Calculated properties

According to PBE+U, CrCoCsF7 (Cmcm) has a lattice constant a of 6.386 Å, a b-axis length of 12.62 Å and a unit-cell parameter c of 7.882 Å.

According to MACE-MPA-0 (machine-learned potential), TiGeSi2O8 (Imm2) has a bulk modulus B0 of 239 GPa.

At the rSCAN level, NbTi2N3 (P-3m1) (-1.2% (0001) biaxial strain) shows a near-Fermi-level density of states (DOS, window half-width ≈ 0.2 eV) of 0.441 states/eV per atom.

According to GFN1-xTB (tight binding), SiSn (P63mc) (P = 4 GPa) has a cell volume per atom of 26 Å^3/atom.

At the PET-OMat-S (machine-learned potential) level, wurtzite SiC (initially wurtzite) shows a ΔE relative to P3m1 of 5.93 meV per atom.

At the MACE-MPA-0 (machine-learned potential) level, Cs2SbCl6 (I41/amd) (-1.5% (100) biaxial strain) shows a strain energy of 0.709 meV per atom and an average in-plane stress (σxx + σyy)/2 (tensile > 0) of -0.207 GPa.

According to PET-OMAD-S (machine-learned potential), TiWO4 (Pmmm) has a cell volume per atom of 11 Å^3/atom.

At the PBEsol level, Co (Fm-3m) shows a magnetic moment per atom of 1.6 μ_B/atom. In the lab, Co (Fm-3m) shows a saturation moment per atom of 1.751 μB (fcc, extrapolated from measurements above the hcp-fcc transformation).

At the r²SCAN level, δ-NbN (P = 2.5 GPa) shows an avg. Fermi velocity vF of 8.641 10⁵ m/s.

At the PBE level, Ni2SrAs2 (I4/mmm) (+1% (001) biaxial strain) shows a near-Fermi-level density of states (DOS, window half-width ≈ 0.2 eV) of 0.593 states/eV per atom, a strain energy of 0.790 meV per atom and an average in-plane stress (σxx + σyy)/2 (tensile > 0) of 0.742 GPa.

According to PW91, Mo3Fe5 (Im-3m) (+3.6% (111) biaxial strain) has a near-Fermi-level density of states (DOS, window half-width ≈ 0.2 eV) of 1.103 states/eV per atom, a spin polarization ratio near the Fermi energy of 42.02 % and a largest single-site spin moment (m_max) of 2.523 Bohr magnetons.

At the PBE level, InMnDy (Pnma) shows a lattice constant a of 7.225 Å, a b-axis length of 4.712 Å and a unit-cell parameter c of 8.093 Å.